Simulation summary

With rev-vdW-DF2, we obtain for an isolated sheet of BSb (space group Fmm2) (3 layers) (remark: doubtful: the cells may differ in a second way, such as a distortion that only some of them made, so their differences needn't come from the stated change) an IP of 5.0 eV. With PET-OMat-S+D3(BJ) (machine-learned potential), we obtain for ordered In0.2Ga0.8As0.8P0.2 (space group I-4) a formation energy of -0.3 eV atom⁻¹. With DFT (PBE), we obtain for LaSi2TaO8 (space group I-4m2) an average volume per atom of 12 Å³ per atom. With DFT (PBEsol), we obtain for a neutral P interstitial in AlIn3P4 (space group P-43m) (32-atom cell) a largest displacement of a host atom of 1.292 Å.